DFT results

Within r²SCAN, GaSb (F-43m) with Bi on 3.12% of the Sb sites (5.5×10²⁰ cm⁻³) (periodic array of neutral dopants, at the undoped r2SCAN+rVV10 lattice, site symmetry -43m) (remark: not checked against measurements) is found to have a mean NN distance d_NN of Bi of 2.702 Å, an off-centre displacement of bismuth of 0.00 Å and an average first-shell distance around the replaced atom in the undoped lattice of 2.643 Å.
Bi-doped ZnO (P63mc, 2.78% of Zn sites substituted, 1.2×10²¹ cm⁻³) (ordered neutral dopants, r2SCAN lattice parameters of the pristine host, site symmetry 3m) was studied in r²SCAN (remark: not checked against measurements), where its mean NN distance d_NN of Bi equals 2.213 Å, its shortest Bi nearest-neighbor distance equals 2.198 Å, its length of the longest bond between bismuth and its nearest neighbours equals 2.257 Å, its off-centre displacement of bismuth equals 0.04 Å and its average first-shell distance around the replaced atom in the undoped lattice equals 1.973 Å.